DFT results

With transition-state theory on ωB97M-V//r2SCAN+rVV10, we obtain for the reaction O-H* + Hf(NMe2)4 → O-Hf(NMe2)3* + HNMe2 (Hf(NMe2)4 = tetrakis(dimethylamido)hafnium) at a full inhibitor layer of (dimethylamino)trimethylsilane (bound by SiMe3(NMe2) + H* → SiC3H9* + C2H7N; 3.3 per nm²), less one molecule per cell, on Si₀.₅Ge₀.₅(100) surface with each dimer's Si bearing OH and its Ge bearing H, on alternate sides of the dimer row (1.22 nm² supercell, gas pressure 10 Pa) (remark: not checked against measurements; from a constrained structure, not a true saddle; one random arrangement of the alloy; with estimated vibrations) a log10 of the site-normalized net reaction rate in s⁻¹ at 150 °C, with competing channels neglected of 0.8, a log10 of the site-normalized net reaction rate in s⁻¹ at 250 °C, with competing channels neglected of -0.6 and a log10 of the site-normalized net reaction rate in s⁻¹ at 350 °C, with competing channels neglected of -1.6.

Calculations on the reaction O-H* + Ru(tmm)(CO)3 → O-Ru(CO)3(tmm·H)* (Ru(tmm)(CO)3 = tricarbonyl(trimethylenemethane)ruthenium) at a full inhibitor layer of acetylacetone (enol) (bound by Hacac + OH* → C5H7O2* + H2O; 2.5 per nm²), less one molecule per cell, on disordered RuO2 layer on Ru(0001), with 3.8 OH per nm² (a model of ruthenium's native oxide) (1.57 nm² cell, gas at 10 Pa) with transition-state theory on r2SCAN+rVV10 (remark: not checked against measurements; from a constrained structure, not a true saddle; one patch of a glass that a learned potential made; the product can fall back, so it assumes a further step that takes 1 s; the true top may be higher; with estimated vibrations) yield a log10 of the site-normalized net reaction rate in s⁻¹ at 150 °C, with competing channels neglected of -6.7, a log10 of the site-normalized net reaction rate in s⁻¹ at 250 °C, with competing channels neglected of -8.1 and a log10 of the site-normalized net reaction rate in s⁻¹ at 350 °C, with competing channels neglected of -9.0.

Calculations on the reaction C6H15Si* + H2 → C6H16Si + H* at a full inhibitor layer of butyl(dimethylamino)dimethylsilane (bound by SiMe2(nBu)(NMe2) + H* → SiC6H15* + C2H7N; 2.7 per nm²) on amorphous Al2O3 with 7.2 OH per nm² (1.11 nm² cell, gas at 10 Pa) with transition-state theory on HSE06-D3(BJ)//r2SCAN+rVV10 (remark: r2SCAN+rVV10 missed its lab check on layers' densities and losses; one patch of a glass that a learned potential made; the slab has a lower form; with estimated vibrations) yield a log10 of the site-normalized net reaction rate in s⁻¹ at 150 °C, with competing channels neglected of -24.3, a log10 of the site-normalized net reaction rate in s⁻¹ at 250 °C, with competing channels neglected of -19.2, a log10 of the site-normalized net reaction rate in s⁻¹ at 350 °C, with competing channels neglected of -15.7 and a log10 of the site-normalized net reaction rate in s⁻¹ at 450 °C, with competing channels neglected of -13.2.

Calculations on the reaction MoCl5 → MoCl4* + Cl* at a full inhibitor layer of phenylphosphonic acid (bound by PhPO3H2 → PC6H6O3* + ½ H2; 2.0 per nm²), less one molecule per cell, on clean (110) facet of Mo (1.54 nm² supercell, gas pressure 10 Pa) with transition-state theory on rev-vdW-DF2//r2SCAN+rVV10 (remark: not checked against measurements; its electronic state is in doubt; the product can fall back, so it assumes a further step that takes 1 s; with estimated vibrations) yield a log10 of the site-normalized net reaction rate in s⁻¹ at 250 °C, with competing channels neglected of -0.7, a log10 of the site-normalized net reaction rate in s⁻¹ at 400 °C, with competing channels neglected of -0.5 and a log10 of the site-normalized net reaction rate in s⁻¹ at 550 °C, with competing channels neglected of -0.4.

Calculations on the reaction C7H18NSi* → CH2* + C6H16NSi* at a full inhibitor layer of (diethylamino)trimethylsilane (bound by SiMe3(NEt2) → SiC7H18N* + ½ H2; 1.9 per nm²) on clean (0001) facet of Ru (1.57 nm² periodic slab model) with transition-state theory on rev-vdW-DF2//r2SCAN+rVV10 (remark: r2SCAN+rVV10 missed its lab check on layers' densities and losses; faster ways of decomposing weren't searched; the product can fall back, so it assumes a further step that takes 1 s; the products may lie far above their lowest places; with estimated vibrations) yield a log10 of the site-normalized net reaction rate in s⁻¹ at 150 °C, with competing channels neglected of 1.8, a log10 of the site-normalized net reaction rate in s⁻¹ at 250 °C, with competing channels neglected of 1.3, a log10 of the site-normalized net reaction rate in s⁻¹ at 350 °C, with competing channels neglected of 1.0 and a log10 of the site-normalized net reaction rate in s⁻¹ at 450 °C, with competing channels neglected of 0.8.

With transition-state theory on rev-vdW-DF2//r2SCAN+rVV10, we obtain for the reaction Co(CO)3(NO) → O* + C3CoNO3* on clean (111) facet of Cu (0.88 nm² supercell, gas pressure 10 Pa) (remark: this method missed its lab check on sticking probabilities; the product can fall back, so it assumes a further step that takes 1 s) a log10 of the site-normalized net reaction rate in s⁻¹ at 150 °C, with competing channels neglected of -4.1, a log10 of the site-normalized net reaction rate in s⁻¹ at 250 °C, with competing channels neglected of -3.7, a log10 of the site-normalized net reaction rate in s⁻¹ at 350 °C, with competing channels neglected of -4.9 and a log10 of the site-normalized net reaction rate in s⁻¹ at 450 °C, with competing channels neglected of -6.2.

With transition-state theory on HSE06-D3(BJ)//r2SCAN+rVV10, we obtain for the reaction O-[C3H9Si]* + Hf(NMe2)4 → O-Hf(NMe2)3* + [C3H9Si]NMe2 (Hf(NMe2)4 = tetrakis(dimethylamido)hafnium) at a full inhibitor layer of (dimethylamino)trimethylsilane (bound by SiMe3(NMe2) + H* → SiC3H9* + C2H7N; 2.3 per nm²) on rutile SnO₂(110) with 4.7 nm⁻² terminal OH and 4.7 nm⁻² bridging OH (1.29 nm² supercell, gas pressure 10 Pa) (remark: not checked against measurements; a higher saddle may lie on the way; an electron may have moved between the precursor and the surface; an unconfirmed saddle; its electronic state is in doubt; may be too low, as electrons probably enter the slab's coarsely sampled conduction band; other bonds change too; sensitive to the slab's thickness; the true top may be higher; with estimated vibrations) a log10 of the site-normalized net reaction rate in s⁻¹ at 150 °C, with competing channels neglected of -22.4, a log10 of the site-normalized net reaction rate in s⁻¹ at 250 °C, with competing channels neglected of -19.2 and a log10 of the site-normalized net reaction rate in s⁻¹ at 350 °C, with competing channels neglected of -16.9.

With transition-state theory on r2SCAN+rVV10, we obtain for the reaction O-H* + MoCp2H2 → O-MoH2(C5H5)* + CpH (MoCp2H2 = bis(cyclopentadienyl)dihydridomolybdenum) on amorphous Ta₂O₅ film surface with an areal OH density of 4.7/nm² (1.27 nm² supercell, gas pressure 10 Pa) (remark: this method missed its lab check on sticking probabilities; one patch of a glass that a learned potential made; the slab has a lower form; with estimated vibrations) a log10 of the site-normalized net reaction rate in s⁻¹ at 150 °C, with competing channels neglected of -10.8, a log10 of the site-normalized net reaction rate in s⁻¹ at 250 °C, with competing channels neglected of -8.1, a log10 of the site-normalized net reaction rate in s⁻¹ at 350 °C, with competing channels neglected of -6.9 and a log10 of the site-normalized net reaction rate in s⁻¹ at 450 °C, with competing channels neglected of -6.0.